DFT results

Compound	System	Method	Remark	Electron barrier with polarization pointing away from the electrode minus that with it pointing toward the electrode [eV]
Mo(110)/w-Al0.67Sc0.33N(0001)/Mo(110) capacitor in short circuit	8 cation planes thick, ordered alloy with zigzag chains of the rarer cation, bcc Mo strained to fit the film, single domain, with Mg in place of all the outermost cations at its top interface, at the bottom electrode	PBEsol on r²SCAN+rVV10 geometries	the same calculation in r2SCAN+rVV10 missed its lab check; an interface reacted; includes any change in the interface's bonding	-0.47
a shorted capacitor of polar (Pca21) Hf0.5Zr0.5O2 (111) between Rh(111) electrodes	6 cation planes thick, ordered alloy, fcc Rh strained to fit the film, abrupt single-domain model, polarization counted from cubic fluorite, with 1/2 O added and 1/2 H added for each outermost cation at its top interface, at the bottom electrode	PBEsol with a finer k-mesh on r²SCAN+rVV10 geometries	the same calculation in r2SCAN+rVV10 missed its lab check; includes any change in the interface's bonding	-0.09